Crystal  Symmetry  Case  Functional  Remark  Result
hexagonal BN  -  Be on the B site (Be<sub>B</sub>)  r2SCAN+rVV10 with HSE06 band edges  a further charge may be stable; this method missed its lab check  maximum stable charge state 0.00 e; lowest charge state that is stable -1 e
cubic GaP  -  Ni on the Ga site (Ni<sub>Ga</sub>)  r2SCAN with HSE06 band edges  a further charge may be stable; this method missed its lab check  maximum stable charge state 0.00 e
monoclinic Ga<sub>2</sub>O<sub>3</sub>  -  C interstitial (C<sub>i</sub>)  HSE06  a further charge may be stable; a lower state may be missing; this method missed its lab check  maximum stable charge state 4 e; lowest charge state that is stable 0.00 e
HfZrO<sub>4</sub>  P-1  Cu on the Zr site (Cu<sub>Zr</sub>), atomically ordered alloy  DD-RSH-CAM  the carriers may be the host's own; a charge may not be stable; a further charge may be stable; this method missed its lab check  maximum stable charge state 3 e
zinc-blende GaSb  F-43m  Hf on Ga's site  r2SCAN+rVV10 with HSE06 band edges  this method missed its lab check  maximum stable charge state 1 e
rutile MgF<sub>2</sub>  P4<sub>2</sub>/mnm  O interstitial (O<sub>i</sub>)  HSE06  a lower state may be missing; this method missed its lab check  maximum stable charge state 1 e
B4 ZnO  -  Se on the O site (Se<sub>O</sub>)  DD-RSH-CAM  -  maximum stable charge state 2 e; lowest charge state that is stable 0.00 e
CuAu-ordered GaAlAs<sub>2</sub>  -  Ru interstitial (Ru<sub>i</sub>), atomically ordered alloy  r2SCAN with HSE06 band edges  a lower state may be missing  maximum stable charge state 2 e